crystal & space group & theory & result \\
\hline
Sc$_{3}$TiCo$_{2}$ & Fd$\bar{3}$m & r²SCAN & calculated density 4.87 g/cc; energy relative to competing phases 53 meV/atom; energy of cohesion 4.57 eV/atom; Fermi-level density of states 0.79 per eV per atom \\
Sc$_{6}$NiSi$_{3}$ & P6$_{3}$/m & r²SCAN & calculated density 3.46 g/cc; energy relative to competing phases 88 meV/atom; energy of cohesion 4.94 eV/atom; Fermi-level density of states 0.63 per eV per atom \\
Cs$_{2}$ThCl$_{6}$ & Fm$\bar{3}$m & r²SCAN & calculated density 3.71 g/cc; energy relative to competing phases 15 meV/atom; energy of cohesion 4.16 eV/atom \\
NaNbV$_{2}$O$_{8}$ & P2$_{1}$ & r2SCAN+rVV10 & calculated density 3.78 g/cc; energy relative to competing phases 31 meV/atom; energy of cohesion 6.00 eV/atom \\